Calculated properties

- Ge [Fd-3m, No. 227], shear displacement of 1/6[11-2] across the (111) slip plane, slip between the narrowly spaced planes (glide set), 2×10²⁰ conduction electrons per cubic centimetre: LDA on r2SCAN geometries (remark: not checked against measurements) γ_usf with in-plane atomic positions held fixed and relaxation along the plane normal 1572 mJ/m², γ-surface energy at the full slip vector, atoms relaxed only perpendicular to the slip plane 72.3 mJ/m²